DFT results

## Hf1 O4 Zr1 (space group Pc, no. 7), (C_O + V_O) complex, polar orthorhombic phase, Hf and Zr in alternate (001) planes, charge +2, on the O site with 2 Hf at 2.04 to 2.14 Å and 1 Zr at 2.17 Å and the O site with 2 Zr at 2.03 to 2.16 Å and 1 Hf at 2.13 Å, atom: Hf with 5 O at 2.07 to 2.14 Å and 1 C at 2.17 Å, 2.2 Å from the defect
r2SCAN ΔSCF results
remark: such values missed their lab check, which had only other elements; the frozen core may make Hf's shifts 10 to 20% too large
E_B(Hf 4f) − E_B(Hf 4f, perfect crystal): -0.41 eV
Hf 4f initial-state CLS vs. defect-free bulk: -0.19 eV
core-hole screening component of the hafnium 4f XPS chemical shift vs. the defect-free crystal: -0.22 eV

## zircon-type HfSiO4, (H_i + H_i) complex, charge -2, atom: Hf with 8 O at 2.10 to 2.33 Å, 2.9 Å from the defect
HSE06 ΔSCF on r2SCAN geometries results
remark: such values missed their lab check, which had only other elements; the frozen core may make Hf's shifts 10 to 20% too large
E_B(Hf 4f) − E_B(Hf 4f, perfect crystal): -0.97 eV

## HfO2/SiO2 on Si(001) (model 2), Hf atom (bonded to 7 O at 1.98 to 2.41 Å; 1.7 Å into the amorphous HfO2 from the SiO2/HfO2 interface nearest the channel's upper face) in a stack
r2SCAN ΔSCF on HSE06 geometries results
remark: atoms' shifts narrowly missed their lab check; one small model of the interface; a final state kept from drawing electrons into an empty level; the frozen core made Hf's shifts 21% too large in test molecules
ΔBE(Hf 4f) vs. the amorphous HfO2 interior mean: 0.18 eV

## monoclinic HfO2 (space group P21/c), F on O's site, charge +1, on the O site with 3 Hf at 2.04 to 2.14 Å, atom: Hf with 6 O at 2.04 to 2.22 Å and 1 F at 2.18 Å, 2.2 Å from the defect
HSE06 ΔSCF on r2SCAN geometries results
remark: such values missed their lab check, which had only other elements; the frozen core may make Hf's shifts 10 to 20% too large
E_B(Hf 4f) − E_B(Hf 4f, perfect crystal): 0.57 eV